Simulation summary

Compound, Space group, System, Functional, Remark, Result
h-boron nitride, -, "Mg_B–N_B, at the measured lattice, charge +2, spin 1/2, about C1 symmetry, nucleus: B with 3 N at 1.43 to 1.46 Å, 1.43 Å from the atom with the most spin", r2SCAN on HSE06 geometries, -, ¹¹B quadrupolar coupling constant CQ 3.69 MHz; Voronoi spin population of the atom 0.002 electrons
Si2N2O (disilicon dinitride oxide), #36, "B_Si–B_Si, charge -1, spin 1/2, about C1 symmetry, nucleus: B with 1 O at 1.46 Å and 3 N at 1.55 to 1.68 Å, part of the defect, 1.68 Å from the atom with the most spin", HSE, -, ¹¹B quadrupolar coupling constant CQ 0.80 MHz; quadrupolar asymmetry parameter ηQ 0.69; Voronoi spin population of the atom -0.011 electrons; s-orbital spin population in the atom's PAW sphere -0.004 electrons; p-projected spin magnetization within the atom's PAW sphere -0.013 electrons
4H-carborundum, -, "As_Si–B_C, 4H polytype, charge +1, spin 1/2, on the quasi-cubic site of C and the quasi-cubic site of Si, about C1 symmetry, nucleus: B with 3 Si at 1.93 to 2.00 Å and 1 As at 1.94 Å, part of the defect and with the most spin", HSE, probably depends on the cell's size, ¹¹B quadrupolar coupling constant CQ -1.60 MHz; quadrupolar asymmetry parameter ηQ 0.51; Voronoi spin population of the atom 0.291 electrons; s-orbital spin population in the atom's PAW sphere 0.009 electrons; p-projected spin magnetization within the atom's PAW sphere 0.171 electrons
periclase (magnesium monoxide), -, "B_Mg–Li_Mg, charge +1, spin 1/2, about Cs symmetry, nucleus: B with 3 O at 1.39 to 1.42 Å, 2 Mg at 2.41 Å and 1 Li at 2.44 Å, part of the defect, 2.79 Å from the atom with the most spin", HSE, "HSE06, which gave the structure, may spread the hole too far", ¹¹B quadrupolar coupling constant CQ 3.48 MHz; quadrupolar asymmetry parameter ηQ 0.14; Voronoi spin population of the atom -0.002 electrons; p-projected spin magnetization within the atom's PAW sphere -0.001 electrons